Calculated properties

rev-vdW-DF2 gives an isolated sheet of GeSb₂S₄ (bilayer, parallel stacking, S over Sb) a near-Fermi-level density of states (DOS, window half-width ≈ 0.2 eV) of 0.117 states/eV per atom and an adhesion energy between the two layers of 0.296 J/m². PET-MAD-S 1.6+D3(BJ) (machine-learned potential) predicts that NaBiTe₂ [P3m1] has a formation energy from the elements of -0.46 eV atom⁻¹.